| formula | symmetry | method | remark | result |
|---|---|---|---|---|
| CoPtGe | No. 11 | r2SCAN | - | average spin moment per Co atom including induced moments 1.43 μB |
| K₂Co(SeO₃)₂ | No. 12 | r²SCAN+U | - | average spin moment per Co atom including induced moments 3 μB |
| V3CrMn4 | P4/mmm | r2SCAN | may be wrong, to judge by measurements | average spin moment per Cr atom including induced moments 3.22 μB |
| CaMnCoAs₂ | No. 8 | r2SCAN | - | average spin moment per Mn atom including induced moments 3.84 μB; average spin moment per Co atom including induced moments 2.01 μB |
| CaEu(CN₂)Cl₂ | No. 8 | r²SCAN+U | - | average spin moment per Eu atom including induced moments 6.99 μB |
| VSiO(PO4)2 | P4/ncc | r²SCAN+U | - | average spin moment per V atom including induced moments 1 μB |
| CuMg₂Nb₂O₈ | No. 15 | r²SCAN+U | - | average spin moment per Cu atom including induced moments 1 μB |
| GdMoO₄F | No. 14 | r2SCAN | - | average spin moment per Gd atom including induced moments 7 μB |
| K3Ni2F7 | I4/mmm | r²SCAN+U | - | average spin moment per Ni atom including induced moments 2 μB |
| CsEu₂Cl₅ | No. 140 | r²SCAN+U | - | average spin moment per Eu atom including induced moments 6.97 μB |
| Na2CeVO4 | P2/m | r²SCAN+U | - | average spin moment per V atom including induced moments 3 μB |
| Cr(PO4)F | C2/c | r²SCAN+U | - | average spin moment per Cr atom including induced moments 2 μB |
| TmCr₄Al₈ | No. 139 | r2SCAN | - | average spin moment per Cr atom including induced moments 2.94 μB |
| MnN (manganese mononitride) | No. 216 | r2SCAN | With all its spins parallel, the crystal lies 151 meV per spin above this order in r2SCAN, which is far more than in the model. So its spins don't follow the model, and none of these values can be relied on | average spin moment per Mn atom including induced moments 3.16 μB |
| RbFeP₂O₇ (rubidium iron pyrophosphate) | No. 14 | r²SCAN+U | - | average spin moment per Fe atom including induced moments 5 μB |
| NaFeIn₂F₆ | No. 225 | r²SCAN+U | - | average spin moment per Fe atom including induced moments 5 μB |
| EuPdGe₃ | No. 107 | r²SCAN+U | - | average spin moment per Eu atom including induced moments 7 μB |
| NaFeF₃ (sodium iron trifluoride) | No. 62 | r²SCAN+U | - | average spin moment per Fe atom including induced moments 4 μB |
| Li₂MnI₄ | No. 121 | r²SCAN+U+rVV10 | - | average spin moment per Mn atom including induced moments 5 μB |
| Rb₂TaBr₄F₂ | No. 12 | r²SCAN+rVV10 | - | average spin moment per Ta atom including induced moments 1 μB |
| BaHo2CuO5 | Pnma | r²SCAN+U | - | average spin moment per Cu atom including induced moments 1 μB |
| CaZrRuO₆ | No. 163 | r2SCAN | - | average spin moment per Ru atom including induced moments 1.98 μB |
| Ru₂Br₃Cl₃ | No. 6 | r2SCAN | - | average spin moment per Ru atom including induced moments 0.31 μB |
| Ca₂InRuO₆ | No. 12 | r2SCAN | - | average spin moment per Ru atom including induced moments 3 μB |